Simulation summary

- Pnma Pt2Ge3(100) on P63/mmc Zr(10-10): r2SCAN+rVV10 (remark: the work of separation and contact potential missed their lab checks) ideal work of separation (W_sep) 3.92 J/m^2, ΔΦ (Pt2Ge3 relative to Zr) 0.72 eV
- MnIrP (Pnma): r2SCAN meta-GGA absolute value of eQV_zz/h at the iridium nucleus 166 MHz, highest ν_NQR(Ir) 83.4 MHz
- La2Ir2Cu (No. 71): r2SCAN meta-GGA EFG asymmetry (La) 0.01, Ir-site Vzz 38.8 ×10²¹ V/m², EFG asymmetry (Ir) 0.64
- Nb2FePd9 (No. 123): r2SCAN meta-GGA Nb-site Vzz 0.78 ×10²¹ V/m², EFG asymmetry (Nb) 0.66, absolute value of eQV_zz/h at the niobium nucleus 6.06 MHz, highest ν_NQR(Nb) 0.973 MHz, Fe-site Vzz 13.2 ×10²¹ V/m², EFG asymmetry (Fe) 0.08
- Ruddlesden-Popper Sr2HfO4, O self-interstitial, growth conditions giving the lowest defect formation energy: r2SCAN with HSE06 band edges (remark: further charges may be stable; The perfect crystal gains by a distortion that a defect or a carrier set off in another calculation, so it is probably unstable at 0 K, and these numbers are for the undistorted form) formation energy with the Fermi level at midgap 0.28 eV
- CuNb3O8 (No. 14), substitutional Ti on the Nb site, Wyckoff position 4e (0.49, 0.24, 0.33), at the chemical potential limit most favorable to the defect: r2SCAN with HSE06 band edges (remark: further charges may be stable) formation energy with the Fermi level at midgap -0.41 eV
- TiIrGa2 (No. 63), 193Ir Mössbauer parameters: r2SCAN meta-GGA quadrupole splitting (QS) at the Ir site 2.28 mm/s, Ir-site Vzz 14.5 ×10²¹ V/m², EFG asymmetry (Ir) 0.37
- Ba2Mg3AuSn4 (No. 115), 197Au Mössbauer parameters: r2SCAN meta-GGA quadrupole splitting (QS) at the Au site -0.06 mm/s
- rhombohedral LaOF, substitutional Cl on the O site, growth conditions giving the lowest defect formation energy: r2SCAN with HSE06 band edges formation energy with the Fermi level at midgap 0.28 eV
- Nd3Au3Bi4 (No. 220): r2SCAN+rVV10 Au-site Vzz -1.10 ×10²¹ V/m², EFG asymmetry (Au) 0.00, absolute value of eQV_zz/h at the gold nucleus 14.5 MHz, highest ν_NQR(Au) 7.26 MHz
- Ca6IrZn2 (No. 14), 193Ir Mössbauer parameters: r2SCAN meta-GGA quadrupole splitting (QS) at the Ir site 0.91 mm/s, Ir-site Vzz 5.60 ×10²¹ V/m², EFG asymmetry (Ir) 0.55
- Ca5In2Sb (I4/mcm): r2SCAN meta-GGA absolute value of eQV_zz/h at the antimony nucleus 39.9 MHz, highest ν_NQR(Sb) 12.0 MHz
- KCuAu2S2 (No. 12), 197Au Mössbauer parameters: r2SCAN+rVV10 quadrupole splitting (QS) at the Au site -4.67 mm/s, Au-site Vzz -44.0 ×10²¹ V/m², EFG asymmetry (Au) 0.10
- FeGa4Al (No. 140): r2SCAN meta-GGA Curie temperature TC 445 K, T_MFA 501 K, paramagnetic Curie–Weiss temperature 501 K, total magnon bandwidth W_mag 271 meV
- LiZn(CO3)(OH) (Pmn21), at 300 K: r2SCAN meta-GGA κ_lat 6.6 W/m-K, lattice thermal conductivity without isotope scattering 6.8 W/m-K, κ_lat (grain size 100 nm) 5.0 W/m-K, thermal diffusivity of the lattice 2.8 mm²/s, mode-heat-capacity-weighted average anharmonic linewidth as a percentage of frequency 2.2
- Sc2Mn3Ir (No. 12): r2SCAN meta-GGA electrical resistivity times electron mean free path (ρ·λ) for transport along the best axis 10.8 ×10⁻¹⁶ Ω m²
- ScTaPt4 (No. 12): r2SCAN meta-GGA absolute value of eQV_zz/h at the tantalum nucleus 511 MHz, highest ν_NQR(Ta) 109 MHz
- La12RuIr6 (R-3), 193Ir Mössbauer spectrum: r2SCAN meta-GGA quadrupole splitting (QS) at the Ir site -3.70 mm/s, Ir-site Vzz -22.2 ×10²¹ V/m², EFG asymmetry (Ir) 0.71
- Be5Te3Se2 (I-4m2): r2SCAN meta-GGA ordinary refractive index 2.538, refractive index for light polarized along the c axis 2.532
- LiY3Si2O8F2 (No. 15), p-type conduction: HSE06+SOC (remark: The holes are so heavy that they may hop rather than move in bands, which the calculation assumes) 300 K Seebeck coefficient when doped to 1e+21 carriers per cubic centimeter 145 μV/K
- YScO3 (P63cm), interstitial Sc: HSE06 hybrid DFT (remark: further charges may be stable) (+2/+1) thermodynamic transition level below the conduction band edge 0.86 eV
- K2NiF4-type Ca2SiO4 (No. 139), substitutional Fe on the Ca site, growth conditions giving the lowest defect formation energy: r2SCAN with HSE06 band edges defect formation energy of the +2 charge state for EF at the valence band edge -1.33 eV
- YRu2IrC (No. 123): r2SCAN meta-GGA Ir-site Vzz -8.83 ×10²¹ V/m², EFG asymmetry (Ir) 0.00, absolute value of eQV_zz/h at the iridium nucleus 174 MHz, highest ν_NQR(Ir) 87.1 MHz, C-site Vzz 0.03 ×10²¹ V/m²
- CoGeRuO6 (No. 163): HSE06 hybrid DFT maximum absolute site-projected moment within Co spheres 3.21 Bohr magnetons, maximum absolute site-projected moment within Ru spheres 1.74 Bohr magnetons